WC gives Au3Ga (Pm-3m) a heat of formation of -0.07 eV/atom. PBE+D3(BJ) gives SbTaCl$_{8}$ (P2, monoclinic) a heat of formation of -1.26 eV/atom. DFT-PBEsol predicts that ZrSnSi$_{2}$O$_{8}$ (Pm, monoclinic) has a heat of formation of -2.57 eV/atom. DFT (LDA) gives MnZnS$_{2}$ (Cm, monoclinic) a heat of formation of -0.79 eV/atom. DFT-PBEsol predicts that SnGeSiO6 (P2) (remark: doubtful: it includes the strain energy of another functional's geometry) has a heat of formation of -1.90 eV/atom. PBE+D3(BJ) predicts that Na$_{2}$FCl (P4/mmm, tetragonal) has a heat of formation of -2.26 eV/atom. PET-OMat-S (machine-learned potential) gives SnZnSSe (P3m1) a heat of formation of -0.46 eV/atom. PET-OMAD-S (machine-learned potential) predicts that InBSi (P6$_{3}$/mmc, hexagonal) has a heat of formation of 0.32 eV/atom. DFT (LDA) gives Mo$_{4}$S$_{7}$Se (Cm, monoclinic) (remark: doubtful: it includes the strain energy of another functional's geometry) a heat of formation of -1.04 eV/atom. DFT (LDA) predicts that MoAs (P6$_{3}$/mmc, hexagonal) (remark: doubtful: it includes the strain energy of another functional's geometry) has a heat of formation of -0.22 eV/atom. PBEsol+D3 gives In$_{3}$GaAs$_{4}$ (Cm, monoclinic) (remark: doubtful: it includes the strain energy of another functional's geometry) a heat of formation of -0.21 eV/atom. revTPSS gives Y$_{2}$AlGaN$_{4}$ (R3m, rhombohedral) (remark: doubtful: it includes the strain energy of another functional's geometry) a heat of formation of -1.07 eV/atom. PET-MAD-S 1.6 (machine-learned potential) predicts that Hf$_{3}$Si$_{3}$P$_{8}$ (Imm2, orthorhombic) has a heat of formation of -0.41 eV/atom. DFT (LDA) predicts that Ge$_{5}$Si (P2/m, monoclinic) (remark: doubtful: it includes the strain energy of another functional's geometry) has a heat of formation of 0.01 eV/atom. DFT (r2SCAN) predicts that Sn$_{6}$Pb$_{2}$SSe$_{5}$Te$_{2}$ (Pm, monoclinic) has a heat of formation of -0.45 eV/atom. revPBE+D3(BJ) predicts that CdZn$_{4}$SSe$_{4}$ (Imm2, orthorhombic) has a heat of formation of -0.66 eV/atom. SevenNet-0 (machine-learned potential) gives hexagonal Ni$_{2}$In a heat of formation of -0.05 eV/atom. RPBE predicts that TaSiC$_{2}$ (P3m1, trigonal) (remark: doubtful: it includes the strain energy of another functional's geometry) has a heat of formation of 0.01 eV/atom. DFT (r2SCAN) predicts that NbC (P6$_{3}$/mmc, hexagonal) has a heat of formation of -0.63 eV/atom. Experiment gives NbC (Fm-3m) a formation enthalpy of -33.2 kcal/mol (298 K). SevenNet-l3i5 (machine-learned potential) gives Cd$_{2}$Mn$_{2}$SeTe$_{3}$ (P3m1, trigonal) a heat of formation of -0.26 eV/atom. DFT (r2SCAN) gives Pt$_{2}$CdCoO$_{4}$ (P2/m, monoclinic) (remark: doubtful: it includes the strain energy of another functional's geometry) a heat of formation of -0.79 eV/atom. MACE-MPA-0 (machine-learned potential) gives β-Pb3P2O8 (R-3m) a heat of formation of -2.04 eV/atom. Experiment gives Pb3P2O8 (C2/c) a formation enthalpy of -620.3 kcal/mol, or -2.069 eV/atom (single crystal, 298 K). PET-OMat-S (machine-learned potential) gives Hf$_{2}$VTiN$_{4}$ (Cmmm, orthorhombic) a heat of formation of -1.58 eV/atom. revPBE+D3(BJ) gives Cd$_{5}$Hg$_{3}$S$_{4}$Se$_{4}$ (R3m, rhombohedral) a heat of formation of -0.43 eV/atom. r2SCAN+rVV10 gives Pb$_{2}$Cd$_{2}$SeTe$_{3}$ (Pmmm, orthorhombic) (remark: doubtful: it includes the strain energy of another functional's geometry) a heat of formation of -0.45 eV/atom. PET-OMat-S (machine-learned potential) gives SnMoS$_{4}$ (P-6m2, hexagonal) (remark: doubtful: it includes the strain energy of another functional's geometry) a heat of formation of -0.36 eV/atom. DFT-PBE predicts that Hf4N3 (I4/mmm) (remark: doubtful: it includes the strain energy of another functional's geometry) has a heat of formation of -1.51 eV/atom. PBE+D3 predicts that SrO (P63/mmc) (started as P63/mmc) has a heat of formation of -2.72 eV/atom. Measurements on SrO (NaCl type, Fm-3m) find a formation enthalpy of -141.1 kcal/mol. DFT (LDA) gives TiCuInAl (P4mm, tetragonal) (remark: doubtful: it includes the strain energy of another functional's geometry) a heat of formation of -0.20 eV/atom. DFT-PBEsol gives Cd$_{3}$BiPAs$_{2}$ (P-6m2, hexagonal) a heat of formation of 0.14 eV/atom. DFT (LDA) gives InGa2Al2Sb5 (Cm) a heat of formation of -0.13 eV/atom. rSCAN gives Ti$_{2}$V$_{2}$Si$_{3}$Ge (Pmm2, orthorhombic) (remark: doubtful: it includes the strain energy of another functional's geometry) a heat of formation of -0.36 eV/atom.